Relaxed structures from a DFT study of these cases:
- O on N's site with added H near the interface of pseudomorphic Al0.25Ga0.75N on GaN(0001)
- O on N's site near the interface of pseudomorphic Al0.25Ga0.75N on GaN(0001)

They can include metastable forms and reference structures, such as a clean host or a free molecule. Learned potentials proposed many of the starting structures, and made any amorphous part.

A periodic cell (Al20Ga140N159O, charge -1), relaxed in HSE06:
320
Lattice="12.7344 0 0 0 11.0283 0 0 0 25.7721" pbc="T T T"
N -0.001 7.357 0.649
N -0.001 1.836 0.693
N 3.187 1.836 0.651
N 6.366 1.841 0.708
N 9.545 1.836 0.651
N 1.593 4.597 0.694
N 4.78 4.596 0.702
N 7.952 4.596 0.702
N 11.14 4.597 0.694
N 3.187 7.357 0.702
N 6.366 7.353 0.666
N 9.546 7.357 0.702
N 1.593 10.105 0.7
N 4.773 10.108 0.71
N 7.959 10.108 0.71
N 11.139 10.105 0.701
Ga 1.599 0.92 1.322
Ga 4.769 0.923 1.337
Ga 7.963 0.923 1.337
Ga 11.133 0.92 1.322
Ga -0.001 3.677 1.328
Ga 3.186 3.668 1.323
Ga 9.546 3.668 1.323
Ga 1.585 6.441 1.322
Ga 4.778 6.436 1.338
Ga 7.954 6.436 1.338
Ga 11.147 6.441 1.322
Ga -0.001 9.186 1.335
Ga 6.366 9.184 1.339
Ga 6.366 3.678 1.351
Ga 3.181 9.19 1.351
Ga 9.55 9.19 1.351
N 1.603 0.917 3.266
N 4.774 0.919 3.291
N 7.958 0.919 3.291
N 11.129 0.917 3.266
N 3.191 3.668 3.266
N 6.366 3.677 3.301
N 9.54 3.667 3.266
N 12.733 3.677 3.26
N 1.586 6.447 3.266
N 4.774 6.433 3.292
N 7.957 6.433 3.292
N 11.145 6.447 3.266
N 3.182 9.19 3.3
N 6.366 9.186 3.294
N 9.55 9.19 3.3
N 12.733 9.194 3.289
Ga -0.001 1.836 3.899
Ga 3.179 1.84 3.929
Ga 6.366 1.838 3.933
Ga 9.553 1.84 3.929
Ga 1.593 4.598 3.898
Ga 4.767 4.592 3.934
Ga 7.965 4.592 3.935
Ga 11.139 4.598 3.897
Ga 3.176 7.348 3.934
Ga 6.366 7.349 3.937
Ga 9.556 7.348 3.935
Ga -0.001 7.353 3.929
Ga 1.588 10.117 3.934
Ga 4.774 10.11 3.934
Ga 7.958 10.11 3.933
Ga 11.143 10.117 3.934
N -0.001 1.804 5.811
N 1.623 4.615 5.81
N 11.11 4.615 5.81
N 3.181 1.839 5.885
N 6.366 1.836 5.889
N 9.551 1.839 5.886
N 4.774 4.59 5.89
N 7.958 4.59 5.891
N -0.001 7.354 5.885
N 3.181 7.354 5.891
N 6.366 7.351 5.892
N 9.552 7.355 5.891
N 1.593 10.112 5.891
N 4.775 10.111 5.89
N 7.957 10.111 5.889
N 11.139 10.112 5.891
Ga 1.568 0.941 6.513
Ga 4.768 0.923 6.523
Ga 7.963 0.923 6.523
Ga 11.165 0.94 6.513
Ga 3.152 3.685 6.513
Ga 6.366 3.676 6.523
Ga 9.58 3.685 6.513
Ga 1.583 6.405 6.512
Ga 4.769 6.429 6.522
Ga 7.964 6.429 6.522
Ga 11.149 6.406 6.512
Ga -0.001 9.191 6.521
Ga 3.179 9.19 6.523
Ga 6.366 9.191 6.524
Ga 9.553 9.191 6.523
Ga -0.001 3.679 6.621
N 1.586 0.921 8.484
N 4.771 0.922 8.484
N 7.961 0.923 8.484
N 11.146 0.921 8.484
N 3.176 3.678 8.483
N 6.366 3.674 8.484
N 9.555 3.678 8.483
N 1.591 6.428 8.484
N 4.774 6.432 8.483
N 7.958 6.432 8.483
N 11.142 6.429 8.484
N -0.001 9.187 8.485
N 3.185 9.191 8.484
N 6.366 9.192 8.483
N 9.548 9.191 8.485
Ga 3.176 1.841 9.12
Ga 6.366 1.837 9.118
Ga 9.556 1.841 9.121
Ga 4.775 4.593 9.119
Ga 7.957 4.593 9.12
Ga -0.001 7.347 9.121
Ga 3.184 7.354 9.12
Ga 6.366 7.352 9.114
Ga 9.549 7.353 9.12
Ga 1.591 10.107 9.121
Ga 4.775 10.113 9.118
Ga 7.957 10.113 9.117
Ga 11.141 10.106 9.121
Ga -0.001 1.789 9.172
Ga 1.629 4.618 9.168
Ga 11.102 4.619 9.169
O 12.732 3.674 9.402
N -0.001 1.749 11.149
N 3.181 1.839 11.081
N 6.366 1.836 11.079
N 9.551 1.839 11.082
N 1.666 4.64 11.146
N 4.783 4.596 11.08
N 7.947 4.596 11.081
N 11.066 4.639 11.147
N -0.001 7.35 11.081
N 3.194 7.36 11.08
N 6.366 7.354 11.073
N 9.538 7.36 11.081
N 1.597 10.097 11.082
N 4.78 10.115 11.078
N 7.952 10.115 11.078
N 11.135 10.097 11.082
Ga 12.733 3.676 11.587
Ga 1.603 0.899 11.742
Ga 4.772 0.923 11.714
Ga 7.959 0.923 11.714
Ga 11.129 0.899 11.742
Ga 3.202 3.676 11.742
Ga 6.365 3.676 11.705
Ga 9.529 3.676 11.741
Ga 4.778 6.433 11.713
Ga 7.954 6.432 11.713
Ga 1.602 6.453 11.741
Ga 11.13 6.454 11.741
Ga -0.001 9.187 11.715
Ga 3.191 9.19 11.705
Ga 6.366 9.189 11.712
Ga 9.541 9.191 11.705
N 12.733 3.676 13.615
N 1.632 0.93 13.701
N 4.747 0.935 13.68
N 7.984 0.935 13.68
N 11.099 0.93 13.701
N 3.193 3.636 13.701
N 9.538 3.636 13.7
N 6.366 3.676 13.658
N 4.805 6.45 13.68
N 7.926 6.45 13.679
N 1.562 6.464 13.7
N 11.17 6.464 13.7
N 3.186 9.191 13.658
N 6.366 9.155 13.677
N 9.546 9.191 13.658
N 12.733 9.159 13.682
Al 3.188 1.835 14.289
Ga 6.366 1.84 14.292
Al 9.544 1.835 14.289
Ga 12.733 1.851 14.269
Ga 1.579 4.589 14.269
Ga 4.778 4.595 14.299
Ga 7.953 4.595 14.299
Ga 11.153 4.589 14.269
Ga 3.186 7.356 14.298
Al 6.366 7.352 14.276
Ga 9.546 7.356 14.298
Al 12.733 7.359 14.289
Ga 1.594 10.105 14.299
Ga 4.774 10.109 14.292
Ga 7.958 10.109 14.291
Ga 11.138 10.105 14.299
N 3.186 1.837 16.183
N 9.546 1.837 16.183
N -0.001 1.874 16.241
N 1.56 4.577 16.241
N 11.172 4.577 16.241
N -0.001 7.355 16.183
N 6.366 7.353 16.174
N 6.366 1.873 16.252
N 4.807 4.58 16.256
N 7.925 4.58 16.256
N 3.186 7.388 16.255
N 9.546 7.389 16.256
N 1.622 10.089 16.256
N 4.745 10.092 16.251
N 7.987 10.092 16.251
N 11.11 10.089 16.256
Ga 1.595 0.925 16.844
Ga 11.137 0.925 16.844
Ga 3.18 3.67 16.845
Al 6.366 3.676 16.849
Ga 9.552 3.67 16.845
Al 12.733 3.676 16.836
Ga 1.584 6.434 16.844
Ga 11.148 6.434 16.844
Al 3.184 9.191 16.849
Ga 6.366 9.182 16.85
Al 9.548 9.191 16.849
Ga 4.769 0.923 16.853
Ga 7.963 0.923 16.853
Ga 4.783 6.438 16.852
Ga 7.949 6.438 16.852
Ga 12.733 9.182 16.855
N 6.366 3.675 18.741
N 12.733 3.677 18.732
N 3.184 9.191 18.74
N 9.548 9.191 18.74
N 1.623 0.939 18.804
N 4.743 0.937 18.809
N 7.989 0.937 18.809
N 11.109 0.938 18.804
N 3.182 3.64 18.805
N 9.549 3.64 18.805
N 1.559 6.452 18.804
N 4.808 6.453 18.809
N 7.924 6.453 18.809
N 11.173 6.452 18.804
N 6.366 9.152 18.808
N 12.733 9.154 18.81
Ga -0.001 1.847 19.404
Al 3.182 1.839 19.405
Ga 6.366 1.846 19.411
Al 9.55 1.839 19.405
Ga 1.583 4.591 19.405
Ga 4.78 4.591 19.408
Ga 7.952 4.591 19.408
Ga 11.148 4.591 19.405
Al -0.001 7.351 19.404
Ga 3.182 7.36 19.408
Al 6.366 7.353 19.41
Ga 9.55 7.36 19.408
Ga 1.598 10.107 19.407
Ga 4.768 10.105 19.411
Ga 7.964 10.105 19.411
Ga 11.134 10.107 19.407
N 3.184 1.838 21.294
N 9.549 1.838 21.294
N -0.001 7.352 21.293
N 6.366 7.354 21.298
N -0.001 1.876 21.362
N 6.366 1.876 21.366
N 1.558 4.577 21.362
N 4.807 4.577 21.365
N 7.925 4.577 21.365
N 11.173 4.577 21.362
N 3.183 7.39 21.364
N 9.549 7.39 21.365
N 1.624 10.091 21.364
N 4.743 10.09 21.367
N 7.989 10.091 21.367
N 11.108 10.091 21.364
Ga 1.599 0.924 21.966
Ga 4.767 0.923 21.969
Ga 7.965 0.923 21.969
Ga 11.133 0.923 21.966
Ga 3.183 3.668 21.966
Al 6.366 3.676 21.97
Ga 9.549 3.668 21.966
Al 12.733 3.676 21.966
Ga 1.583 6.438 21.966
Ga 4.782 6.438 21.969
Ga 7.95 6.438 21.969
Ga 11.149 6.438 21.966
Ga -0.001 9.182 21.965
Al 3.183 9.191 21.97
Ga 6.366 9.182 21.973
Al 9.549 9.191 21.97
N 1.626 0.938 23.918
N 4.742 0.938 23.922
N 7.99 0.938 23.922
N 11.106 0.938 23.918
N 3.184 3.637 23.919
N 9.547 3.637 23.919
N 6.366 3.675 23.86
N 12.733 3.677 23.855
N 1.558 6.455 23.918
N 4.81 6.454 23.923
N 7.922 6.454 23.923
N 11.174 6.455 23.918
N 3.184 9.191 23.86
N 6.366 9.151 23.927
N 9.548 9.191 23.86
N 12.733 9.152 23.917
Ga -0.001 1.842 24.521
Al 3.184 1.838 24.531
Ga 6.366 1.844 24.531
Al 9.548 1.838 24.531
Ga 1.587 4.594 24.521
Ga 4.78 4.594 24.527
Ga 7.952 4.593 24.527
Ga 11.145 4.594 24.521
Al -0.001 7.355 24.53
Ga 3.184 7.359 24.527
Al 6.366 7.352 24.541
Ga 9.548 7.359 24.527
Ga 1.595 10.105 24.525
Ga 4.769 10.107 24.532
Ga 7.962 10.107 24.532
Ga 11.137 10.105 24.525

A periodic cell (Al20Ga140N159O, charge -1), relaxed in HSE06:
320
Lattice="12.7344 0 0 0 11.0283 0 0 0 25.7721" pbc="T T T"
N -0.001 1.841 0.703
N 3.183 1.838 0.656
N 6.366 1.841 0.701
N 9.549 1.838 0.656
N 1.589 4.595 0.703
N 4.777 4.595 0.701
N 7.955 4.595 0.701
N 11.143 4.594 0.703
N -0.001 7.353 0.655
N 3.183 7.355 0.701
N 6.366 7.353 0.656
N 9.549 7.355 0.701
N 1.593 10.108 0.7
N 4.773 10.108 0.701
N 7.96 10.108 0.701
N 11.139 10.108 0.7
Ga 1.597 0.921 1.325
Ga 4.77 0.922 1.326
Ga 7.962 0.922 1.326
Ga 11.135 0.921 1.325
Ga -0.001 3.676 1.34
Ga 3.184 3.67 1.325
Ga 6.366 3.676 1.34
Ga 9.548 3.67 1.325
Ga 1.586 6.438 1.325
Ga 4.78 6.437 1.327
Ga 7.952 6.437 1.327
Ga 11.146 6.438 1.325
Ga -0.001 9.185 1.326
Ga 3.183 9.191 1.34
Ga 6.366 9.185 1.327
Ga 9.549 9.191 1.34
N 1.594 0.919 3.281
N 4.773 0.92 3.281
N 7.959 0.92 3.281
N 11.138 0.919 3.281
N 3.184 3.674 3.281
N 6.366 3.676 3.29
N 9.547 3.674 3.281
N 12.733 3.676 3.296
N 1.589 6.436 3.281
N 4.777 6.435 3.282
N 7.955 6.435 3.282
N 11.142 6.437 3.281
N 3.183 9.191 3.29
N 6.366 9.188 3.282
N 9.549 9.191 3.29
N 12.733 9.189 3.281
Ga -0.001 1.831 3.911
Ga 3.185 1.837 3.922
Ga 6.366 1.837 3.922
Ga 9.547 1.837 3.923
Ga 1.598 4.599 3.911
Ga 4.775 4.597 3.921
Ga 7.957 4.597 3.921
Ga 11.134 4.599 3.911
Ga -0.001 7.354 3.923
Ga 3.185 7.352 3.921
Ga 6.366 7.353 3.926
Ga 9.547 7.352 3.921
Ga 1.59 10.108 3.921
Ga 4.776 10.11 3.922
Ga 7.956 10.11 3.922
Ga 11.142 10.108 3.921
N -0.001 1.836 5.884
N 3.184 1.838 5.878
N 6.366 1.838 5.878
N 9.549 1.838 5.879
N 1.593 4.597 5.884
N 4.774 4.596 5.878
N 7.958 4.596 5.879
N 11.139 4.597 5.884
N -0.001 7.354 5.879
N 3.183 7.352 5.878
N 6.366 7.352 5.881
N 9.549 7.352 5.879
N 1.591 10.11 5.878
N 4.775 10.11 5.878
N 7.957 10.11 5.878
N 11.142 10.111 5.878
Ga 0 3.677 6.432
Ga 1.597 0.917 6.513
Ga 4.777 0.918 6.518
Ga 7.955 0.918 6.518
Ga 11.135 0.916 6.513
Ga 3.189 3.673 6.513
Ga 6.366 3.675 6.516
Ga 9.543 3.673 6.513
Ga 1.591 6.441 6.513
Ga 4.775 6.433 6.518
Ga 7.957 6.434 6.518
Ga 11.141 6.441 6.513
Ga -0.001 9.193 6.517
Ga 3.184 9.191 6.516
Ga 6.366 9.19 6.518
Ga 9.548 9.192 6.516
N 1.591 0.925 8.473
N 4.774 0.919 8.475
N 7.958 0.92 8.475
N 11.141 0.925 8.473
N 3.177 3.673 8.473
N 6.366 3.673 8.476
N 9.555 3.672 8.473
O 12.733 3.676 8.472
N 1.586 6.431 8.473
N 4.774 6.432 8.476
N 7.959 6.432 8.476
N 11.147 6.431 8.473
N -0.001 9.191 8.476
N 3.184 9.192 8.476
N 6.366 9.191 8.476
N 9.548 9.192 8.476
Ga -0.001 1.77 9.137
Ga 3.188 1.835 9.118
Ga 6.366 1.835 9.116
Ga 9.544 1.835 9.119
Ga 1.649 4.629 9.137
Ga 4.781 4.597 9.115
Ga 7.951 4.596 9.115
Ga 11.081 4.63 9.137
Ga -0.001 7.357 9.119
Ga 3.189 7.358 9.115
Ga 6.366 7.354 9.112
Ga 9.543 7.358 9.115
Ga 1.594 10.103 9.116
Ga 4.778 10.111 9.115
Ga 7.955 10.111 9.115
Ga 11.138 10.103 9.116
N -0.001 1.84 11.071
N 3.184 1.838 11.071
N 6.366 1.835 11.075
N 9.548 1.838 11.072
N 1.59 4.596 11.071
N 4.77 4.596 11.073
N 7.961 4.596 11.074
N 11.142 4.596 11.072
N 3.182 7.349 11.073
N 9.55 7.349 11.074
N -0.001 7.355 11.072
N 6.366 7.351 11.069
N 1.589 10.113 11.074
N 4.777 10.11 11.075
N 7.955 10.11 11.074
N 11.144 10.113 11.074
Ga 1.599 0.919 11.719
Ga 4.775 0.918 11.714
Ga 7.957 0.918 11.714
Ga 11.133 0.919 11.719
Ga 3.187 3.67 11.719
Ga 6.365 3.675 11.701
Ga 9.544 3.67 11.718
Ga 12.733 3.677 11.706
Ga 1.588 6.441 11.719
Ga 4.777 6.435 11.713
Ga 7.955 6.434 11.713
Ga 11.144 6.442 11.719
Ga -0.001 9.192 11.715
Ga 3.184 9.191 11.701
Ga 6.366 9.187 11.712
Ga 9.548 9.191 11.701
N 12.733 3.676 13.649
N 1.621 0.937 13.678
N 4.744 0.937 13.677
N 7.988 0.937 13.676
N 11.111 0.937 13.678
N 3.182 3.641 13.678
N 9.549 3.641 13.678
N 6.366 3.676 13.651
N 1.56 6.451 13.678
N 4.804 6.451 13.676
N 7.927 6.451 13.676
N 11.172 6.451 13.678
N 3.182 9.19 13.651
N 6.366 9.155 13.676
N 9.549 9.19 13.651
N 12.733 9.156 13.677
Al 3.184 1.838 14.278
Ga 6.366 1.84 14.29
Al 9.548 1.838 14.278
Ga 12.733 1.84 14.292
Ga 1.589 4.595 14.291
Ga 4.777 4.595 14.29
Ga 7.955 4.595 14.29
Ga 11.142 4.595 14.291
Ga 3.184 7.355 14.29
Al 6.366 7.353 14.276
Ga 9.548 7.355 14.29
Al 12.733 7.353 14.279
Ga 1.593 10.107 14.291
Ga 4.773 10.108 14.29
Ga 7.959 10.108 14.289
Ga 11.139 10.107 14.291
N 3.183 1.838 16.173
N 9.549 1.838 16.173
N -0.001 1.874 16.248
N 6.366 1.874 16.248
N 1.56 4.578 16.248
N 4.805 4.578 16.248
N 7.927 4.578 16.248
N 11.172 4.578 16.248
N -0.001 7.353 16.173
N 3.183 7.388 16.248
N 6.366 7.353 16.172
N 9.55 7.388 16.248
N 1.621 10.092 16.249
N 4.744 10.092 16.248
N 7.988 10.092 16.248
N 11.111 10.092 16.249
Ga 1.598 0.923 16.848
Ga 4.767 0.923 16.848
Ga 7.965 0.923 16.848
Ga 11.134 0.923 16.848
Ga 3.183 3.668 16.848
Al 6.366 3.676 16.844
Ga 9.549 3.668 16.848
Al 12.733 3.676 16.845
Ga 1.584 6.438 16.848
Ga 4.782 6.438 16.847
Ga 7.95 6.438 16.847
Ga 11.148 6.438 16.848
Al 3.183 9.191 16.844
Ga 6.366 9.182 16.847
Al 9.549 9.191 16.844
Ga 12.733 9.182 16.848
N 6.366 3.676 18.736
N 12.733 3.676 18.736
N 3.182 9.191 18.736
N 9.549 9.191 18.736
N 1.623 0.938 18.805
N 4.742 0.938 18.805
N 7.99 0.938 18.805
N 11.109 0.938 18.805
N 3.182 3.639 18.805
N 9.549 3.639 18.805
N 1.558 6.452 18.805
N 4.807 6.452 18.805
N 7.925 6.452 18.805
N 11.174 6.452 18.805
N 6.366 9.153 18.805
N 12.733 9.153 18.806
Ga -0.001 1.846 19.407
Al 3.183 1.838 19.405
Ga 6.366 1.846 19.406
Al 9.55 1.838 19.405
Ga 1.584 4.591 19.407
Ga 4.781 4.592 19.406
Ga 7.951 4.591 19.406
Ga 11.148 4.591 19.407
Al -0.001 7.352 19.405
Ga 3.183 7.36 19.406
Al 6.366 7.353 19.405
Ga 9.55 7.36 19.406
Ga 1.597 10.106 19.406
Ga 4.768 10.105 19.406
Ga 7.964 10.106 19.406
Ga 11.134 10.106 19.406
N 3.183 1.839 21.294
N 9.55 1.839 21.294
N -0.001 7.352 21.294
N 6.366 7.353 21.293
N -0.001 1.876 21.363
N 6.366 1.876 21.363
N 1.558 4.577 21.364
N 4.806 4.577 21.363
N 7.925 4.577 21.363
N 11.174 4.577 21.363
N 3.183 7.39 21.363
N 9.55 7.39 21.363
N 1.623 10.091 21.363
N 4.742 10.091 21.363
N 7.99 10.091 21.363
N 11.109 10.091 21.363
Ga 1.598 0.924 21.966
Ga 4.767 0.923 21.965
Ga 7.965 0.924 21.965
Ga 11.134 0.924 21.966
Ga 3.182 3.668 21.966
Al 6.366 3.676 21.966
Ga 9.549 3.668 21.966
Al 12.733 3.676 21.967
Ga 1.583 6.438 21.966
Ga 4.782 6.438 21.965
Ga 7.95 6.438 21.965
Ga 11.149 6.438 21.966
Ga -0.001 9.182 21.965
Al 3.182 9.191 21.966
Ga 6.366 9.182 21.965
Al 9.549 9.191 21.966
N 1.625 0.94 23.92
N 4.74 0.939 23.919
N 7.992 0.939 23.919
N 11.107 0.939 23.92
N 3.182 3.637 23.92
N 9.55 3.637 23.92
N 6.366 3.676 23.857
N 12.733 3.676 23.858
N 1.556 6.453 23.92
N 4.809 6.454 23.919
N 7.923 6.453 23.919
N 11.176 6.453 23.92
N 3.182 9.191 23.857
N 6.366 9.151 23.92
N 9.549 9.191 23.857
N 12.733 9.151 23.919
Ga -0.001 1.843 24.523
Al 3.183 1.838 24.531
Ga 6.366 1.843 24.523
Al 9.549 1.838 24.531
Ga 1.586 4.593 24.523
Ga 4.779 4.593 24.523
Ga 7.953 4.593 24.523
Ga 11.146 4.593 24.523
Al -0.001 7.353 24.531
Ga 3.183 7.358 24.523
Al 6.366 7.353 24.532
Ga 9.549 7.358 24.523
Ga 1.595 10.107 24.522
Ga 4.77 10.107 24.523
Ga 7.962 10.107 24.523
Ga 11.137 10.107 24.522

A periodic cell (Al20Ga140N159O, net moment 1 μB), relaxed in HSE06:
320
Lattice="12.7344 0 0 0 11.0283 0 0 0 25.7721" pbc="T T T"
N -0.001 1.841 0.711
N 3.183 1.838 0.664
N 6.366 1.841 0.708
N 9.549 1.838 0.664
N 1.589 4.594 0.711
N 4.777 4.595 0.708
N 7.956 4.595 0.708
N 11.144 4.594 0.711
N -0.001 7.353 0.664
N 3.183 7.355 0.708
N 6.366 7.353 0.663
N 9.549 7.355 0.708
N 1.593 10.108 0.708
N 4.772 10.108 0.708
N 7.96 10.108 0.708
N 11.139 10.108 0.708
Ga 1.597 0.921 1.329
Ga 4.77 0.922 1.33
Ga 7.962 0.922 1.33
Ga 11.135 0.921 1.329
Ga -0.001 3.676 1.344
Ga 3.184 3.67 1.329
Ga 6.366 3.676 1.343
Ga 9.548 3.671 1.329
Ga 1.586 6.438 1.329
Ga 4.78 6.437 1.33
Ga 7.952 6.437 1.33
Ga 11.146 6.438 1.329
Ga -0.001 9.185 1.33
Ga 3.183 9.191 1.343
Ga 6.366 9.185 1.33
Ga 9.549 9.191 1.343
N 1.593 0.92 3.29
N 4.773 0.92 3.288
N 7.959 0.92 3.288
N 11.138 0.919 3.289
N 3.184 3.674 3.289
N 6.366 3.676 3.297
N 9.548 3.674 3.29
N 12.733 3.676 3.305
N 1.589 6.436 3.29
N 4.776 6.435 3.289
N 7.955 6.435 3.289
N 11.142 6.436 3.29
N 3.183 9.191 3.297
N 6.366 9.188 3.288
N 9.549 9.191 3.297
N 12.733 9.189 3.288
Ga -0.001 1.831 3.915
Ga 3.185 1.837 3.925
Ga 6.366 1.837 3.924
Ga 9.547 1.837 3.926
Ga 1.598 4.599 3.915
Ga 4.775 4.597 3.924
Ga 7.956 4.597 3.924
Ga 11.134 4.599 3.915
Ga -0.001 7.354 3.926
Ga 3.185 7.353 3.924
Ga 6.366 7.353 3.928
Ga 9.547 7.353 3.924
Ga 1.591 10.108 3.923
Ga 4.776 10.11 3.925
Ga 7.956 10.11 3.924
Ga 11.141 10.108 3.924
N -0.001 1.837 5.892
N 3.184 1.838 5.884
N 6.366 1.838 5.883
N 9.548 1.838 5.885
N 1.593 4.597 5.892
N 4.774 4.596 5.883
N 7.958 4.596 5.884
N 11.14 4.597 5.892
N -0.001 7.354 5.885
N 3.183 7.351 5.883
N 6.366 7.352 5.885
N 9.55 7.352 5.884
N 1.59 10.11 5.883
N 4.775 10.109 5.883
N 7.957 10.11 5.883
N 11.142 10.111 5.883
Ga -0.001 3.677 6.43
Ga 1.598 0.916 6.515
Ga 4.777 0.917 6.519
Ga 7.954 0.917 6.519
Ga 11.134 0.916 6.515
Ga 3.19 3.672 6.515
Ga 6.366 3.675 6.517
Ga 9.542 3.672 6.515
Ga 1.591 6.442 6.515
Ga 4.775 6.434 6.52
Ga 7.957 6.434 6.52
Ga 11.141 6.442 6.515
Ga -0.001 9.194 6.519
Ga 3.185 9.191 6.517
Ga 6.366 9.19 6.52
Ga 9.547 9.192 6.517
N 1.591 0.928 8.475
N 4.774 0.919 8.477
N 7.958 0.919 8.477
N 11.142 0.928 8.475
N 3.175 3.672 8.475
N 6.366 3.673 8.478
N 9.556 3.672 8.475
O 12.733 3.677 8.477
N 1.584 6.43 8.475
N 4.773 6.432 8.477
N 7.96 6.431 8.478
N 11.149 6.431 8.475
N -0.001 9.193 8.478
N 3.182 9.192 8.478
N 6.366 9.19 8.477
N 9.55 9.192 8.478
Ga -0.001 1.766 9.14
Ga 3.19 1.835 9.121
Ga 6.366 1.835 9.118
Ga 9.543 1.834 9.121
Ga 1.653 4.631 9.139
Ga 4.781 4.597 9.117
Ga 7.951 4.597 9.117
Ga 11.078 4.632 9.14
Ga -0.001 7.359 9.121
Ga 3.189 7.358 9.117
Ga 6.366 7.353 9.114
Ga 9.543 7.358 9.117
Ga 1.594 10.104 9.118
Ga 4.778 10.11 9.117
Ga 7.954 10.11 9.117
Ga 11.139 10.104 9.118
N -0.001 1.841 11.069
N 3.183 1.838 11.071
N 6.366 1.835 11.075
N 9.549 1.838 11.071
N 1.588 4.595 11.069
N 4.77 4.596 11.073
N 7.961 4.596 11.073
N 11.143 4.595 11.069
N 3.181 7.349 11.073
N 9.551 7.349 11.073
N -0.001 7.355 11.071
N 6.366 7.351 11.069
N 1.588 10.114 11.073
N 4.777 10.11 11.074
N 7.955 10.11 11.074
N 11.144 10.114 11.074
Ga 1.599 0.919 11.721
Ga 4.775 0.918 11.717
Ga 7.956 0.918 11.716
Ga 11.133 0.919 11.721
Ga 3.188 3.67 11.72
Ga 6.365 3.675 11.704
Ga 9.543 3.67 11.72
Ga 12.733 3.677 11.71
Ga 1.588 6.442 11.72
Ga 4.777 6.435 11.715
Ga 7.955 6.435 11.715
Ga 11.144 6.442 11.72
Ga -0.001 9.192 11.718
Ga 3.184 9.191 11.704
Ga 6.366 9.187 11.715
Ga 9.548 9.191 11.704
N 12.733 3.676 13.649
N 1.62 0.937 13.676
N 4.744 0.937 13.676
N 7.988 0.937 13.675
N 11.112 0.937 13.676
N 3.181 3.642 13.676
N 9.55 3.642 13.675
N 6.366 3.676 13.65
N 1.56 6.45 13.676
N 4.804 6.451 13.674
N 7.928 6.451 13.674
N 11.172 6.45 13.676
N 3.182 9.19 13.65
N 6.366 9.155 13.675
N 9.55 9.19 13.65
N 12.733 9.156 13.676
Al 3.183 1.838 14.281
Ga 6.366 1.84 14.293
Al 9.548 1.838 14.281
Ga 12.733 1.84 14.296
Ga 1.589 4.595 14.296
Ga 4.777 4.595 14.293
Ga 7.955 4.595 14.293
Ga 11.142 4.595 14.296
Ga 3.184 7.355 14.293
Al 6.366 7.353 14.278
Ga 9.548 7.355 14.293
Al 12.733 7.353 14.281
Ga 1.593 10.108 14.294
Ga 4.773 10.108 14.293
Ga 7.959 10.108 14.293
Ga 11.139 10.108 14.294
N 3.182 1.839 16.173
N 9.55 1.839 16.173
N -0.001 1.874 16.249
N 6.366 1.873 16.248
N 1.56 4.578 16.248
N 4.804 4.578 16.248
N 7.927 4.578 16.248
N 11.172 4.578 16.248
N -0.001 7.353 16.173
N 3.182 7.387 16.248
N 6.366 7.352 16.172
N 9.55 7.388 16.248
N 1.621 10.092 16.248
N 4.744 10.092 16.248
N 7.988 10.092 16.248
N 11.111 10.092 16.249
Al 6.366 3.676 16.848
Al 12.733 3.676 16.849
Al 3.183 9.191 16.848
Al 9.549 9.191 16.848
Ga 1.598 0.924 16.852
Ga 4.767 0.923 16.851
Ga 7.965 0.923 16.851
Ga 11.134 0.923 16.852
Ga 3.183 3.668 16.852
Ga 9.549 3.668 16.852
Ga 1.583 6.438 16.852
Ga 4.782 6.438 16.851
Ga 7.95 6.438 16.851
Ga 11.148 6.438 16.852
Ga 6.366 9.182 16.851
Ga 12.733 9.182 16.852
N 6.366 3.676 18.739
N 12.733 3.676 18.74
N 3.182 9.191 18.739
N 9.549 9.191 18.739
N 1.623 0.938 18.808
N 4.742 0.938 18.807
N 7.99 0.938 18.807
N 11.109 0.938 18.808
N 3.182 3.639 18.808
N 9.55 3.639 18.808
N 1.558 6.452 18.808
N 4.807 6.452 18.807
N 7.925 6.452 18.807
N 11.174 6.452 18.808
N 6.366 9.153 18.807
N 12.733 9.153 18.808
Ga -0.001 1.846 19.412
Al 3.183 1.838 19.41
Ga 6.366 1.846 19.411
Al 9.55 1.838 19.41
Ga 1.584 4.591 19.412
Ga 4.781 4.592 19.411
Ga 7.951 4.591 19.411
Ga 11.148 4.592 19.412
Al -0.001 7.352 19.41
Ga 3.183 7.36 19.411
Al 6.366 7.353 19.41
Ga 9.55 7.36 19.411
Ga 1.597 10.106 19.411
Ga 4.768 10.105 19.411
Ga 7.964 10.106 19.41
Ga 11.134 10.105 19.411
N 3.182 1.839 21.299
N 9.55 1.839 21.299
N -0.001 7.352 21.299
N 6.366 7.353 21.298
N -0.001 1.876 21.369
N 6.366 1.876 21.368
N 1.558 4.577 21.369
N 4.806 4.577 21.368
N 7.926 4.577 21.368
N 11.174 4.577 21.369
N 3.182 7.39 21.368
N 9.55 7.39 21.368
N 1.623 10.091 21.368
N 4.742 10.091 21.368
N 7.99 10.091 21.368
N 11.109 10.091 21.368
Ga 1.598 0.924 21.971
Ga 4.767 0.923 21.97
Ga 7.965 0.924 21.97
Ga 11.134 0.924 21.971
Ga 3.182 3.668 21.971
Al 6.366 3.676 21.971
Ga 9.549 3.668 21.971
Al 12.733 3.676 21.972
Ga 1.583 6.438 21.971
Ga 4.782 6.438 21.97
Ga 7.95 6.438 21.97
Ga 11.149 6.438 21.971
Ga -0.001 9.182 21.97
Al 3.182 9.191 21.971
Ga 6.366 9.182 21.97
Al 9.549 9.191 21.971
N 1.625 0.939 23.927
N 4.74 0.939 23.926
N 7.992 0.939 23.926
N 11.107 0.939 23.927
N 3.182 3.637 23.927
N 9.55 3.637 23.927
N 6.366 3.676 23.864
N 12.733 3.676 23.866
N 1.556 6.453 23.927
N 4.809 6.453 23.926
N 7.923 6.453 23.926
N 11.176 6.453 23.927
N 3.182 9.191 23.864
N 6.366 9.151 23.926
N 9.549 9.191 23.864
N 12.733 9.151 23.927
Ga -0.001 1.843 24.528
Al 3.183 1.838 24.536
Ga 6.366 1.843 24.527
Al 9.549 1.838 24.536
Ga 1.586 4.593 24.528
Ga 4.779 4.593 24.527
Ga 7.953 4.593 24.527
Ga 11.146 4.593 24.528
Al -0.001 7.353 24.536
Ga 3.183 7.358 24.527
Al 6.366 7.353 24.536
Ga 9.549 7.358 24.527
Ga 1.595 10.107 24.527
Ga 4.77 10.107 24.527
Ga 7.962 10.107 24.527
Ga 11.137 10.107 24.527
